Computed values

compound & system & method & remark & ground-state QTAIM charge of O [e] & Bader charge on core-ionised O, counting the hole's positive charge [e] \\
\hline
clean monoclinic HfO2(-111) surface & surface O atom (bonded to H and 2 Hf; 0.1 Å above the adsorbate-free surface's top heavy atom) beside reacted H2Se (split into HSe (on Hf) and H (on O)), adsorbed at an areal density of 0.76/nm² & r2SCAN on r2SCAN+rVV10 geometries & other products may be lower & -1.31 & -0.81 \\